* C7H3CdNO4 (space group P21/c): r2SCAN+rVV10 bulk over shear modulus 2.11, longitudinal sound speed 3.99 km/s, transverse sound speed 2.15 km/s, mean sound speed 2.40 km/s, Debye temperature 328 K, minimum lattice thermal conductivity 0.97 W/(m K)